First-principles data

Formula; Space group; Case; Method; Result
Ca2Pt3O8; R-3m; temperature: 300; Boltzmann equation in PET-MAD, on a structure that the potential relaxed and DFT didn't; "κC/(κP + κC) at room temperature (phonon BTE, ML potential) 1 %; four-phonon scattering fraction for heat-carrying phonons at room temperature (BTE, MLIP) 3 %; phonon mean free path at 50% cumulative lattice thermal conductivity at room temperature (BTE, machine-learning potential) 101.9 nm"
Rb3BiS4; R3c; temperature: 300; Boltzmann equation in PET-MAD, on a structure that the potential relaxed and DFT didn't; "κC/(κP + κC) at room temperature (phonon BTE, ML potential) 41 %; four-phonon scattering fraction for heat-carrying phonons at room temperature (BTE, MLIP) 15 %; phonon mean free path at 50% cumulative lattice thermal conductivity at room temperature (BTE, machine-learning potential) 2.2 nm"
InGaO3; R-3; temperature: 300; Boltzmann equation in PET-OMAD, on a structure that the potential relaxed and DFT didn't; "κC/(κP + κC) at room temperature (phonon BTE, ML potential) 4 %; four-phonon scattering fraction for heat-carrying phonons at room temperature (BTE, MLIP) 5 %; phonon mean free path at 50% cumulative lattice thermal conductivity at room temperature (BTE, machine-learning potential) 72.8 nm"
CsAgO; I4/mmm; temperature: 300; Boltzmann equation in PET-MAD, on a structure that the potential relaxed and DFT didn't; "κC/(κP + κC) at room temperature (phonon BTE, ML potential) 12 %; four-phonon scattering fraction for heat-carrying phonons at room temperature (BTE, MLIP) 13 %; phonon mean free path at 50% cumulative lattice thermal conductivity at room temperature (BTE, machine-learning potential) 11.0 nm"
Cs3AgGe4; Pmmn; temperature: 300; Boltzmann equation in PET-MAD, on a structure that the potential relaxed and DFT didn't; "κC/(κP + κC) at room temperature (phonon BTE, ML potential) 32 %; four-phonon scattering fraction for heat-carrying phonons at room temperature (BTE, MLIP) 20 %; phonon mean free path at 50% cumulative lattice thermal conductivity at room temperature (BTE, machine-learning potential) 3.4 nm"
Ba3TiSiSe7; P63; temperature: 300; Boltzmann equation in PET-MAD, on a structure that the potential relaxed and DFT didn't; "κC/(κP + κC) at room temperature (phonon BTE, ML potential) 29 %; four-phonon scattering fraction for heat-carrying phonons at room temperature (BTE, MLIP) 10 %; phonon mean free path at 50% cumulative lattice thermal conductivity at room temperature (BTE, machine-learning potential) 4.4 nm; phonon thermal conductivity along a at room temperature from the BTE with MLIP force constants 0.41 W m-1 K-1; κL along b at room temperature (BTE, MLIP) 0.41 W m-1 K-1; lattice thermal conductivity along [001] at room temperature obtained by solving the BTE with MLIP force constants 0.88 W m-1 K-1"
Nd2LuIn3O9; P63cm; temperature: 300; Boltzmann equation in PET-OMat, on a structure that the potential relaxed and DFT didn't; "κC/(κP + κC) at room temperature (phonon BTE, ML potential) 4 %; four-phonon scattering fraction for heat-carrying phonons at room temperature (BTE, MLIP) 4 %; phonon mean free path at 50% cumulative lattice thermal conductivity at room temperature (BTE, machine-learning potential) 84.7 nm"
RbYRh4O8; P-1; temperature: 300; Boltzmann equation in PET-MAD, on a structure that the potential relaxed and DFT didn't; "κC/(κP + κC) at room temperature (phonon BTE, ML potential) 5 %; four-phonon scattering fraction for heat-carrying phonons at room temperature (BTE, MLIP) 4 %; phonon mean free path at 50% cumulative lattice thermal conductivity at room temperature (BTE, machine-learning potential) 15.2 nm"